| Formula | Space group | System | Method | Reciprocal of the direction-averaged inverse hole effective mass [m0] |
|---|---|---|---|---|
| RbNaLi2Se4 | P-6m2 | 3 + 3 superlattice | PBE+D3(BJ) | 0.999 |